First-principles data

With LDA, we obtain for a zinc-for-gallium substitution (Zn_Ga) (site 2 of 2) in Ga2AlAs3 (space group P63mc, hexagonal) (sublattice concentration 1/12) (remark: doubtful: it includes the strain energy of another functional's geometry) a ΔE_sub of 0.75 eV. With GGA-PBEsol, we obtain for Cd2ZnTe3(11-20) (space group P3m1, trigonal) (t_film = 9.0 Å) an IP of 5.27 eV. Calculations on MgCdCl4 (space group C2/m) with PBE+D3(BJ) yield a lattice parameter along the a axis of 11.91 Å, a unit-cell edge length b of 3.727 Å and a length of lattice vector c of 6.510 Å. With GGA-PBE, we obtain for a neutral Cu interstitial in GaBP2 (space group R3m) (under +1% of biaxial strain in the (0001) plane ({111} on the underlying cubic axes), 28-atom cell, from the pure elements) a defect formation enthalpy ΔHf of 2.08 eV. Calculations on HfTiN2Cl2 (space group P21/m, monoclinic) with PET-MAD-S 1.6+D3(BJ) (machine-learned potential) yield an E_form of -2.01 eV/atom. Calculations on holmium bismuthide(001) (space group Fm-3m, cubic) (t_film = 6.3 Å) with GGA-PBEsol yield a mean nearest-neighbour distance of 3.161 Å and a separation of the closest pair of atoms of 3.161 Å. With PET-MAD-S 1.6 (machine-learned potential), we obtain for a neutral As interstitial in lautite (CuAsS) (space group Pnma) (24-atom cell, from the pure elements) a defect formation enthalpy ΔHf of 2.21 eV. With GGA-PBEsol, we obtain for LaSiGeNbO8 (space group I-4m2, tetragonal) a volume of 12.3 A^3/atom. With HSE06@PBE, we obtain for a (11-20)-oriented film of yttrium orthoaluminate (roughly 8 angstroms thick, using the ordered phase's crystallographic axes, outermost oxygen atoms replaced by sulfur) an electron affinity (EA) of 3.79 eV. With PBE+D3, we obtain for Al3P2As(100) (space group Imm2, orthorhombic) (t_film = 3.9 Å) an IP of 5.89 eV. With r²SCAN, we obtain for a hafnium-for-scandium substitution (Hf_Sc) in ScIn3N4 (space group Pm, monoclinic) (sublattice concentration 1/4) a calculated largest eigenvalue gap in the neighborhood of the Fermi level of 0.946 eV and a calculated E_gap (HOMO-LUMO) of 0.000 eV. Calculations on ScGaInN3 (space group Pm, monoclinic) with PET-OMat-S (machine-learned potential) (remark: doubtful: the cell and its end members may not have kept one structure) yield an enthalpy of mixing ΔH_mix from the P21/m end members Sc2InN3 and Ga2InN3 of 70.49 meV per atom. Calculations on TiIrO4 (space group Cmmm, orthorhombic) with GGA-PBE yield an electronic density of states near the Fermi level (within about 0.2 eV) of 0.383 states/eV per atom. Calculations on niobium (space group Im-3m, cubic) with GGA-PBEsol yield an electronic density of states near the Fermi level (within about 0.2 eV) of 1.469 states/eV per atom and a mean Fermi velocity ⟨vF⟩ of 5.770 10⁵ m/s. Calculations on Sn3Ge3SeS2Te3 (space group Cm, monoclinic) with GGA-PBE (remark: doubtful: it includes the strain energy of another functional's geometry) yield an E_form of -0.23 eV/atom. With GGA-PBEsol, we obtain for a neutral hydrogen interstitial defect (H_i) in Ba2GaTaO6 (space group P4/mmm, tetragonal) (30-atom simulation cell, with respect to the elemental phases) a defect formation enthalpy ΔHf of 0.93 eV. Calculations on Ga3P2As(11-20) (space group P3m1, trigonal) (t_film = 7.8 Å) with r²SCAN yield an IP of 5.49 eV. With GGA-PBEsol, we obtain for GaAlP2(010) (space group Pmc21, orthorhombic) (t_film = 13.3 Å) an IP of 5.44 eV. With HSE03, we obtain for a freestanding sheet of antimony selenide (space group Pnma, orthorhombic) (3-layer stack) a calculated smallest valence-to-conduction band gap at the same k-point of 1.201 eV. As measured, bulk Sb2Se3 (orthorhombic, Pnma) has a smallest direct gap of 1.17 eV (298 K). With WC, we obtain for SrCa3 (space group Pm-3m, cubic) an electronic density of states near the Fermi level (within about 0.4 eV) of 1.229 states/eV per atom. With GGA-PBEsol, we obtain for a neutral bismuth-site vacancy (V_Bi) in GeBiTe2 (space group R-3m, rhombohedral) (calculated in a cell of 28 atoms) (remark: doubtful) an electronic density of states near the Fermi level (within about 0.4 eV) of 0.374 states/eV per atom. With RPBE, we obtain for a gallium-for-silicon substitution (Ga_Si) in CePd2Si2 (space group I4/mmm, tetragonal) (doped at 1 in 10, biaxially strained by -1.6% in the (001) plane) (remark: doubtful) a net magnetic moment of the simulation cell (spin only) of 1.788 μB. With SevenNet-l3i5 (machine-learned potential), we obtain for MgIn2N2(11-20) (space group R-3m, rhombohedral) (t_film = 10.0 Å) an E_surf of 0.98 J/m2. With GGA-PBEsol, we obtain for the (11-20) surface of InGaSb2 (space group P3m1) (6.8 Å film) (remark: doubtful: it includes the strain energy of another functional's geometry) an E_surf of 0.43 J/m2. Calculations on Nb2As3P(100) (space group C2/m, monoclinic) (t_film = 9.2 Å) with GGA-PBE yield an E_surf of 0.93 J/m2. With GGA-PBE, we obtain for Ag3Cl2F (space group I4/mmm, tetragonal) a directional harmonic mean hole mass ⟨1/mh*⟩⁻¹ of 0.878 m₀, a modulus of rigidity (Hill average) of 6.79 GPa, a Young's modulus (Voigt–Reuss–Hill average) of 19.34 GPa, a C11 of 53.13 GPa, a C12 of 43.93 GPa and a C13 of 31.29 GPa. With r²SCAN, we obtain for a boron-for-silicon substitution (B_Si) (next to 1 C) in SnCSi6 (space group P-42m, tetragonal) (sublattice concentration 1/24) an electronic density of states near the Fermi level (within about 0.4 eV) of 0.185 states/eV per atom. Calculations on PdAu(110) (space group P4/nmm, tetragonal) (t_film = 4.0 Å) with r²SCAN yield an electronic density of states near the Fermi level (within about 0.2 eV) of 1.132 states/eV per atom. With GGA-PBE, we obtain for a neutral silicon-site vacancy (V_Si) (site 1 of 2) in YSi2TaO8 (space group I-4m2, tetragonal) (36-atom simulation cell, with respect to the elemental phases) (remark: doubtful) a defect formation enthalpy ΔHf of 10.48 eV. With GGA-PBEsol, we obtain for NiHgAl4(11-20) (space group R-3m, rhombohedral) (t_film = 4.1 Å) a WF of 4.34 eV. With GGA-PBEsol, we obtain for Hf4Tl2Sn (space group Cmmm, orthorhombic) a volume of 21.6 A^3/atom. With HSE06@PBE, we obtain for CaPbS2(11-20) (space group R-3m, rhombohedral) (t_film = 8.1 Å) an IP of 4.84 eV.